We ran r2SCAN on the (121) surface of GdScS3 (Pnma) (ending in S over 2 S) and found that its Gd magnetic moment (topmost sites, within atomic spheres) is 6.96 Bohr magnetons.
When a (010) slab of F8 Rh1 Sr2 (C2/m) (2 F termination above Sr2RhF4) is calculated with r2SCAN, the Rh magnetic moment (topmost sites, within atomic spheres) is 0.58 Bohr magnetons.
We ran r2SCAN on a (10-10) slab of Mn1 Sb2 Sc6 (P-62m) (Sc termination above Sb) and found that its Sc magnetic moment (topmost sites, within atomic spheres) is 0.18 Bohr magnetons and its Mn magnetic moment (topmost sites, within atomic spheres) is 3.33 Bohr magnetons.
We ran r2SCAN+U on a (10-12) slab of Mn1 O9 Sn2 Sr3 (P-3m1) (a half-occupied layer of O termination above Sr3MnSn2O3) and found that its Mn magnetic moment (topmost sites, within atomic spheres) is 2.42 Bohr magnetons.
We ran r2SCAN on a (103) slab of Fe2 Si2 Zr1 (I4/mmm) (Fe termination above Si) and found that its Fe magnetic moment (topmost sites, within atomic spheres) is 2.46 Bohr magnetons.
When a (110) slab of Al1 Cr3 (Pm-3n) (a half-occupied layer of Al termination above 2 Cr) is calculated with r2SCAN, the Cr magnetic moment (topmost sites, within atomic spheres) is 3.45 Bohr magnetons.
When the (001) surface of Rh2MnSb (I4/mmm) (ending in half a plane of MnSb over 2 Rh) is calculated with r2SCAN, the Mn magnetic moment (topmost sites, within atomic spheres) is 4.16 Bohr magnetons.
We ran r2SCAN on a (001) slab of Au1 Mn2 (I4/mmm) (Mn termination above Au) and found that its Mn magnetic moment (topmost sites, within atomic spheres) is 4.27 Bohr magnetons.
When a (001) slab of Rb2Ni(H2P2O7)2·2H2O (P-1) (O termination above HO) is calculated with r2SCAN+U, the Ni magnetic moment (topmost sites, within atomic spheres) is 1.74 Bohr magnetons.
We ran r2SCAN on a (100) slab of B1 Ba1 Cu1 La1 O5 (P4bm) (a half-occupied layer of O termination above O) and found that its Cu magnetic moment (topmost sites, within atomic spheres) is 0.47 Bohr magnetons.
When a (001) slab of Ag2 Cu1 F8 Y1 (P-1) (a half-occupied layer of Cu termination above F) is calculated with r2SCAN, the Cu magnetic moment (topmost sites, within atomic spheres) is 0.69 Bohr magnetons and the Ag magnetic moment (topmost sites, within atomic spheres) is 0.34 Bohr magnetons.
When a (11-20) slab of Ba1 F6 Mn2 (P-31m) (2 F termination above F) is calculated with r2SCAN+U, the Mn magnetic moment (topmost sites, within atomic spheres) is 4.06 Bohr magnetons.
When a (10-1) slab of Mn1 O4 Ti1 (P21/c) (2 O termination above MnTi) is calculated with r2SCAN+U, the Mn magnetic moment (topmost sites, within atomic spheres) is 2.47 Bohr magnetons.
When a (100) slab of Mn3 Sn2 (Pnma) (2 Mn termination above MnSn) is calculated with r2SCAN, the Mn magnetic moment (topmost sites, within atomic spheres) is 4.15 Bohr magnetons.
When the (001) surface of MnPO4·H2O (C2/c) (ending in half a plane of Mn over O) is calculated with r2SCAN+U, the Mn magnetic moment (topmost sites, within atomic spheres) is 3.20 Bohr magnetons.
When the (221) surface of CrO (Cccm) (ending in half a plane of Cr over O) is calculated with r2SCAN+U, the Cr magnetic moment (topmost sites, within atomic spheres) is 2.93 Bohr magnetons.
When a (010) slab of Ca2 La1 O6 Ru1 (Pc) (O termination above O and CaO) is calculated with r2SCAN, the Ru magnetic moment (topmost sites, within atomic spheres) is 1.39 Bohr magnetons.
When the (001) surface of SrV2O5 (Pmmn) (ending in 2 O over Sr) is calculated with r2SCAN+U, the V magnetic moment (topmost sites, within atomic spheres) is 0.69 Bohr magnetons.
When a (001) slab of Mn1 O4 Si1 Zn1 (Cmcm) (a half-occupied layer of Mn termination above O) is calculated with r2SCAN+U, the Mn magnetic moment (topmost sites, within atomic spheres) is 3.94 Bohr magnetons.
When a (110) slab of Au4 Mn1 (I4/m) (Au termination above Au and Mn) is calculated with r2SCAN, the Mn magnetic moment (topmost sites, within atomic spheres) is 4.29 Bohr magnetons.
When the (101) surface of Ba2IrO5 (Pnma) (ending in 2 O over Ba) is calculated with r2SCAN, the Ir magnetic moment (topmost sites, within atomic spheres) is 0.94 Bohr magnetons.
When a (11-20) slab of LiNbO3-type nickel(II) titanate (O termination above O and O) is calculated with r2SCAN+U, the Ni magnetic moment (topmost sites, within atomic spheres) is 1.65 Bohr magnetons.
We ran r2SCAN on the (001) surface of CeY3S6 (P21/m) (ending in S over YS) and found that its Ce magnetic moment (topmost sites, within atomic spheres) is 0.99 Bohr magnetons.
We ran r2SCAN on a (10-10) slab of Ga1 Pd1 U1 (P-62m) (a half-occupied layer of Ga1 Pd1 U1 termination above Ga) and found that its U magnetic moment (topmost sites, within atomic spheres) is 2.70 Bohr magnetons.